Compound; Case; Functional; Remark; Saddle-point energy relative to the isolated reactants [eV]
OH-terminated amorphous HfO2 (6.7 OH nm⁻²); "reaction [C3H4F3S]* + HfCl4 → Cl* + [C3H4F3S]HfCl3 at a full inhibitor layer of CF3C2H4SH (bound by CF3C2H4SH + OH* → C3H4SF3* + H2O; 3.3 per nm²), less one molecule per cell,, 1.19 nm² supercell"; r²SCAN+rVV10; "not checked against measurements; from a constrained structure, not a true saddle; one patch of a glass that a learned potential made; the constraint may raise the top; the products lie above the transition state"; 0.03